Calculated properties

zinc-blende GaSb (F-43m), +1.2% biaxial strain in the (111) plane by r2SCAN => total energy per atom referenced to zero strain 2.969 meV per atom, half-trace of the in-plane stress tensor (compression negative) 1.419 GPa
Ta₂Co (I4/mcm), +1% (110) biaxial strain by PET-OMAD-S (machine-learned potential) => total energy per atom referenced to zero strain 2.207 meV per atom, half-trace of the in-plane stress tensor (compression negative) 2.333 GPa
Ba2HfS4 (I4/mmm), -2.25% biaxial strain in the (001) plane by r2SCAN => total energy per atom referenced to zero strain 13.19 meV per atom, half-trace of the in-plane stress tensor (compression negative) -3.589 GPa
L12 VPt₃, under uniaxial strain of +3% in the [001] direction by MEAM (force field) => total energy per atom referenced to zero strain 6.410 meV per atom, uniaxial stress (tension positive) 5.104 GPa